RPA+ on r2SCAN's orbitals predicts that diffusion of interstitial F in rutile SnO2 (1+ charge state) (remark: this method missed its lab check) has a ΔEm ([1 1 0] direction) of 1.72 eV.